DFT results

Task: estimate the DFT-HSE06 result for an AcZnPO(1 0 0) slab (P4/nmm) (18.3 Å slab).
Answer: calculated E$_{gap}$ 1.64 eV

Q: What does DFT-r2SCAN give for a tin-for-silicon substitution in Fe3C-type Pt$_3$Si (1/8 substitution)?
A: The ΔE$_{sub}$ is 1.44 eV.

Task: estimate the DFT-r2SCAN result for a rhenium-for-silicon substitution (site 2 of 2) in Pd$_2$Si (P$\bar{6}$2m) (dopant: Re, 16.7%).
Answer: cell parameter a 6.677 angstrom, lattice parameter c 3.379 angstrom, ⟨d$_{NN}$⟩ (dopant site, 9-fold coordination) 2.680 angstrom and ΔV/V (per-atom volumes) 2.761 %

Task: estimate the mBEEF result for AlB2-type VB$_2$.
Answer: DOS within ~0.2 eV of E$_F$ 0.383 states/eV per atom and avg. Fermi velocity v$_F$ 5.009 10⁵ m/s